DFT results

formula  system  theory  remark  result
α-cristobalite SiO₂(101) with 4.9 single Si-OH groups per nm²  reaction Ni(CO)4 → Ni(CO)3* + CO (neutral ligand's displacement), 1.63 nm² cell  ωB97M-V//r2SCAN+rVV10  not checked against measurements  adsorption energy before reaction (negative if bound) -0.50 eV; ΔE_rxn from the separated reactants to the separated products 0.60 eV; reaction energy from separated reactants to separated products, best site found 0.45 eV; energy of the adsorbed products relative to the separated reactants, before desorption 0.44 eV; desorption energy of the gas-phase product 0.16 eV
(111) surface of silicon with one H atop every top-layer Si atom  etch step F2(g) → F (on a further Si) + F (on the site's own Si), with the surface's Si-Si (the named bond) and Si-Si parted, and Si-H formed (the first reaction of F2 near the Si-Si back bond of (*Si)2SiF2; once the site has reacted with 1 HF), 1.15 nm² cell  HSE06-D3(BJ)//r2SCAN+rVV10 with a ωB97M-V cluster correction  not checked against measurements  adsorption energy before reaction (negative if bound) -0.07 eV